Computed values

At the HISS level, interstitial H near the interface of amorphous HfO2 on amorphous SiO2 (0.4 Å into the amorphous SiO2 from interface 2, bonded to 1 O at charge +1, bonded to 1 Si at charge -1) (remark: one site in one model; shallow levels aren't counted; its depth differs with its charge) shows a stable charge with the Fermi level at the VBM of amorphous HfO2 of 1 e and a stable charge with the Fermi level at the CBM of amorphous HfO2 of -1 e.
At the TASK level, V_O near the a-HfO2/a-Al2O3 interface (interface 2, depth 5.1 Å into a-Al2O3, 3 aluminum neighbors) (remark: one site in one model; shallow levels aren't counted; a lower structure may be missing) shows a stable charge with the Fermi level at the VBM of amorphous HfO2 of 2 e and a stable charge with the Fermi level at the CBM of amorphous HfO2 of 0.00 e.